According to r²SCAN's bands fitted to HSE06's (with spin-orbit coupling), Ca2LaGeN (P4/mbm) (temperature: 300, bands: hse06, doping: 20) has a HSE06+SOC band gap of the bands used (negative for band overlap) of -0.09 eV.